Simulation summary

| compound | system | method | remark | change in apparent activation energy relative to the clean surface, both measured from the gas phase [eV] |
|---|---|---|---|---|
| HCHO* dissociation into CH₂* + O* on the Mo(110) surface at an acac coverage of 2.3 nm⁻² | 1.75 nm² cell, acac: acetylacetonate | r2SCAN+rVV10//rev-vdW-DF2 | the same calculation in rev-vdW-DF2 missed its lab check on clean surfaces' barriers; the layer has a lower arrangement that the search missed; the clean surface's cell may differ in width | 0.29 |